formula & system & functional & remark & shortest adsorbate–surface H–Mo distance (H of the adsorbate, Mo of the surface) [Å] & net Bader charge of the adsorbed molecule [e] \\
\hline
amorphous MoO3 surface bearing 4.1 OH groups per square nanometer, a model of the native oxide on Mo metal & bis(ethylcyclopentadienyl)ruthenium adsorbed, surface cell area 1.46 nm² & r2SCAN+rVV10 & an electron probably moves on adsorption; its electronic state is in doubt; one patch of a glass that a learned potential made; the adsorbed molecule is an ion & 3.08 & 0.97 \\